{"formula": "Ti3Si4C7", "sg": "#160", "case": "-1% biaxial strain in the (10-10) plane", "xc": "DFT-r2SCAN", "lattice parameter c [angstrom]": 55.08, "density [g/cm^3]": 3.562, "average nearest-neighbor distance ⟨dNN⟩ [angstrom]": 1.915, "shortest bond length from Ti to its first coordination sphere [angstrom]": 1.967, "longest Ti bond length in the first coordination shell [angstrom]": 2.067, "strain perpendicular to the (10-10) plane [%]": 0.548}
{"formula": "La6Cu2SiGeSe14", "sg": "#143", "case": "-3.6% uniaxial strain along [1-100]", "xc": "DFT-r2SCAN", "lattice parameter c [angstrom]": 6.273, "density [g/cm^3]": 5.884, "average nearest-neighbor distance ⟨dNN⟩ [angstrom]": 2.486, "shortest bond length from Ge to its first coordination sphere [angstrom]": 2.335, "longest Ge bond length in the first coordination shell [angstrom]": 2.377, "mean transverse strain ε_trans [%]": 1.146}
{"formula": "Be3Zn2SeTe4", "sg": "#160", "case": "-2.25% uniaxial strain along [11-20]", "xc": "DFT-PBEsol", "lattice parameter c [angstrom]": 49.61, "density [g/cm^3]": 5.407, "average nearest-neighbor distance ⟨dNN⟩ [angstrom]": 2.398, "shortest bond length from Zn to its first coordination sphere [angstrom]": 2.449, "longest Zn bond length in the first coordination shell [angstrom]": 2.620, "mean transverse strain ε_trans [%]": 0.543}
{"formula": "Al2BP2As", "sg": "P3m1", "case": "-0.5% biaxial strain in the (10-10) plane", "xc": "DFT-r2SCAN", "lattice parameter c [angstrom]": 9.172, "density [g/cm^3]": 3.068, "average nearest-neighbor distance ⟨dNN⟩ [angstrom]": 2.182, "shortest bond length from P to its first coordination sphere [angstrom]": 1.964, "longest P bond length in the first coordination shell [angstrom]": 2.346, "strain perpendicular to the (10-10) plane [%]": 0.297}
{"formula": "SiO2", "sg": "#164", "xc": "r2SCAN+D3(BJ)", "remark": "doubtful", "lattice parameter c [angstrom]": 4.546}
{"formula": "NiPdZn2As2", "sg": "#115", "case": "+1.5% uniaxial strain along [100]", "xc": "DFT-r2SCAN", "lattice parameter c [angstrom]": 5.973, "density [g/cm^3]": 7.651, "average nearest-neighbor distance ⟨dNN⟩ [angstrom]": 2.451, "shortest bond length from Ni to its first coordination sphere [angstrom]": 2.409, "longest Ni bond length in the first coordination shell [angstrom]": 2.452}
{"formula": "β-InSe", "case": "-1% uniaxial strain along [11-20]", "xc": "r2SCAN+D3(BJ)", "lattice parameter c [angstrom]": 17.00, "density [g/cm^3]": 5.448, "average nearest-neighbor distance ⟨dNN⟩ [angstrom]": 2.638, "shortest bond length from Se to its first coordination sphere [angstrom]": 2.638, "longest Se bond length in the first coordination shell [angstrom]": 2.643, "mean transverse strain ε_trans [%]": 0.258, "experimental value": "unstrained InSe (hexagonal, P63/mmc): density = 5.55 g/cm³; unstrained InSe (β, P63/mmc): a = 4, c = 16.62 Å (exfoliated flakes, X-ray diffraction)"}
{"formula": "Sc3S4", "sg": "#139", "case": "-1.6% biaxial strain in the (100) plane", "xc": "DFT-r2SCAN", "lattice parameter c [angstrom]": 10.10, "density [g/cm^3]": 3.256, "average nearest-neighbor distance ⟨dNN⟩ [angstrom]": 2.532, "shortest bond length from S to its first coordination sphere [angstrom]": 2.519, "longest S bond length in the first coordination shell [angstrom]": 2.604, "strain perpendicular to the (100) plane [%]": 0.471}
{"formula": "HfTiSi2S8", "sg": "#119", "case": "-0.75% uniaxial strain along [100]", "xc": "DFT-r2SCAN", "lattice parameter c [angstrom]": 7.348, "density [g/cm^3]": 3.720, "average nearest-neighbor distance ⟨dNN⟩ [angstrom]": 2.189, "shortest bond length from Ti to its first coordination sphere [angstrom]": 2.552, "longest Ti bond length in the first coordination shell [angstrom]": 2.604, "mean transverse strain ε_trans [%]": 0.138}
{"formula": "ZnIn2GeO6", "sg": "#164", "xc": "r2SCAN+D3(BJ)", "remark": "doubtful: two programs disagree under rVV10", "lattice parameter c [angstrom]": 14.09}
{"formula": "BaNi3", "sg": "#166", "xc": "DFT-r2SCAN", "remark": "doubtful", "lattice parameter c [angstrom]": 15.95, "shortest bond length from Ba to its first coordination sphere [angstrom]": 2.872, "longest Ba bond length in the first coordination shell [angstrom]": 2.872}
{"formula": "Na2CuRhCl6", "sg": "R3", "xc": "DFT-HSE06", "remark": "doubtful: two programs disagree under PBEsol", "lattice parameter c [angstrom]": 18.76}
{"formula": "Ca4N2ClI", "sg": "#187", "case": "-3% uniaxial strain along [11-20]", "xc": "DFT-HSE06", "lattice parameter c [angstrom]": 13.99, "density [g/cm^3]": 3.542, "average nearest-neighbor distance ⟨dNN⟩ [angstrom]": 2.599, "shortest bond length from Ca to its first coordination sphere [angstrom]": 2.425, "longest Ca bond length in the first coordination shell [angstrom]": 2.495, "mean transverse strain ε_trans [%]": 0.649}
{"formula": "SiSSe", "sg": "#12", "case": "at 4 GPa", "xc": "HSE06+D3", "remark": "doubtful: two programs disagree under rVV10", "lattice parameter c [angstrom]": 5.265}
{"formula": "Au2PdZn", "sg": "#123", "xc": "DFT-r2SCAN", "remark": "doubtful", "lattice parameter c [angstrom]": 6.980}
{"formula": "YCoAl5", "sg": "P4/mmm", "case": "+3% uniaxial strain along [100]", "xc": "DFT-r2SCAN", "lattice parameter c [angstrom]": 6.799, "density [g/cm^3]": 3.851, "average nearest-neighbor distance ⟨dNN⟩ [angstrom]": 2.612, "shortest bond length from Al to its first coordination sphere [angstrom]": 2.442, "longest Al bond length in the first coordination shell [angstrom]": 3.024, "mean transverse strain ε_trans [%]": -0.423}